Computed values

With DFT-HSE06, we obtain for Al on Zr's site in HfZrO4 [Pc] (net spin 1 μB at charge 0 and 0 μB at charge -1) (remark: the same atoms are lower as another defect; from an extrapolated curve; such values missed their lab check) a relaxation energy (charge 0, from the geometry of charge -1) of 1.29 eV and a Huang Rhys factor (charge 0, from the geometry of charge -1) of 38.